Calculated properties

Task: estimate the HSE06 result for Ni2O7Y2 (No. 227).
Answer: frequency of the most intense IR-active phonon with the HSE06 hybrid functional 562 cm⁻¹, HSE06 integrated intensity of the strongest infrared band 5271 km/mol per formula unit, volume-normalized sum of all IR mode intensities calculated with HSE06 87.47 km/mol per Å³, relative contribution of the most intense peak to the total infrared intensity at the HSE06 level 52 % and highest zone-centre vibrational wavenumber from HSE06, excluding the LO shift 661 cm⁻¹